- 4H-silicon carbide, substitutional S impurity at the C site next to a substitutional vanadium impurity at the Si site, 4H polytype, charge +3, C3v symmetry, atom: the defect's S, with 3 Si and 1 V as neighbours: r2SCAN single-atom spring constant k_max along the stiffest direction with all other atoms clamped 19.0 eV/Å², on-site force constant along the intermediate principal axis (all other atoms fixed) 18.7 eV/Å², lowest eigenvalue of the single-atom Hessian (all other atoms frozen) 14.5 eV/Å²
- zinc-blende gallium arsenide, As–C defect pair (As_Ga–C_As), charge 0, C3v symmetry, atom: the defect's C, with 1 As and 3 Ga as neighbours: r2SCAN single-atom spring constant k_max along the stiffest direction with all other atoms clamped 11.4 eV/Å², on-site force constant along the intermediate principal axis (all other atoms fixed) 11.4 eV/Å², lowest eigenvalue of the single-atom Hessian (all other atoms frozen) 8.04 eV/Å²
- alpha-quartz silica, Al–S defect pair (Al_Si–S_O), charge +2, C1 symmetry, atom: the defect's Al, with 4 O and 1 Si as neighbours: r2SCAN single-atom spring constant k_max along the stiffest direction with all other atoms clamped 42.8 eV/Å², on-site force constant along the intermediate principal axis (all other atoms fixed) 27.9 eV/Å², lowest eigenvalue of the single-atom Hessian (all other atoms frozen) 8.20 eV/Å²
- diamond-cubic germanium in Fd-3m, no. 227, C–H defect pair (C_Ge–Hᵢ), at the measured lattice, charge 0, C3v symmetry, atom: the defect's H, with 1 C as neighbours: r2SCAN single-atom spring constant k_max along the stiffest direction with all other atoms clamped 24.7 eV/Å², on-site force constant along the intermediate principal axis (all other atoms fixed) 3.09 eV/Å², lowest eigenvalue of the single-atom Hessian (all other atoms frozen) 3.09 eV/Å², harmonic ZPE(H) − ZPE(D) 78 meV
- baddeleyite (zirconium dioxide), Si–vacancy defect pair (Si_Zr–Vac_Zr), charge -4, C1 symmetry, atom: the defect's Si, with 4 O and 1 Zr as neighbours: r2SCAN single-atom spring constant k_max along the stiffest direction with all other atoms clamped 59.9 eV/Å², on-site force constant along the intermediate principal axis (all other atoms fixed) 46.6 eV/Å², lowest eigenvalue of the single-atom Hessian (all other atoms frozen) 27.4 eV/Å²
- HfO2 in Pca21, Ta on Hf's site next to interstitial H, charge -1, C1 symmetry, atom: the defect's H, with 1 Ta, 2 Hf and 3 O as neighbours: r2SCAN single-atom spring constant k_max along the stiffest direction with all other atoms clamped 10.5 eV/Å², on-site force constant along the intermediate principal axis (all other atoms fixed) 7.83 eV/Å², lowest eigenvalue of the single-atom Hessian (all other atoms frozen) 3.53 eV/Å², harmonic ZPE(H) − ZPE(D) 74 meV